| compound | space group | case | functional | remark | result |
|---|---|---|---|---|---|
| Pb6ZnSTe6 | R3m | - | HSE06 | doubtful: the cells may differ in a second way, such as a distortion that only some of them made, so their differences needn't come from the stated change; without LO-TO splitting | top zone-centre optical mode 195 1/cm |
| triclinic Mg4Zn3HgAs4 | P1 | - | SOGGA11 | - | average volume per atom 22 Å^3/atom |
| tetragonal Ba3Sc2O7 | I4/mmm | - | r2SCAN | - | DOS within ~0.4 eV of E_F 0.949 states/eV per atom |
| delafossite ScCuO2 | R-3m | -2.4% strain along the [1-100] axis, no transverse cell relaxation | rigid-ion Morse (force field) | - | E_strain 5.363 meV per atom; uniaxial normal stress (compression negative) -5.720 GPa |
| tetragonal YRh2B2C | I4/mmm | - | r2SCAN | - | average volume per atom 12 Å^3/atom |
| rhombohedral Li2MoBr6 | R-3 | - | TM | - | total magnetic moment per atom 0.2 μ_B/atom |
| Sc3Y2Al2N7 | R-3m | - | PBEsol | doubtful: the gap is so narrow that the bands may be crossed or inverted | calculated E_g 0.1 eV |
| monoclinic Y2AlN | C2/m | - | HSE06 | - | average volume per atom 20 Å^3/atom |
| monoclinic Sc2InAlN4 | Pm | uniaxial [010] strain of +2% | r2SCAN | - | calculated smallest direct gap 2.473 eV |
| trigonal In6P3AsSb2 | P3m1 | - | GAM | - | E_form 0.0 eV per atom |
| monoclinic Na2Li4AcScP4 | C2/m | - | PET-OMat-S (machine-learned potential) | - | average volume per atom 19 Å^3/atom |
| rhombohedral PbGeSeTe | R3m | - | r2SCAN | doubtful | mean κ_lat (T = 300 K) 1.004 W m⁻¹ K⁻¹; c-axis phonon thermal conductivity κ_ph at T = 300 K 0.626 W m⁻¹ K⁻¹; isotropic average of the lattice thermal conductivity tensor at 300 K in the absence of isotopic disorder 1.008 W m⁻¹ K⁻¹ |